## Ag<sub>2</sub>AuInBi<sub>2</sub> intermetallic [Cmcm, No. 63]
r2SCAN+rVV10 results
net magnetic moment μ: 0.00 μ_B/atom